Computed values

formula; symmetry; case; functional; remark; surface energy [J/m2]
SrCrF6; R-3m; (11-20) facet, d_slab = 10.7 Å; MS0; doubtful: it includes the strain energy of another functional's geometry; -0.04